Simulation summary

## orthorhombic ordered Hf0.5Ti0.5Si2 (F222), (110) surface, 8.4 Å thick film
DFT (PBEsol) results
work function: 4.16 eV

## AlIn7Ga4Te2Se10, sheet
HSE06 hybrid DFT results
calculated band gap: 2.36 eV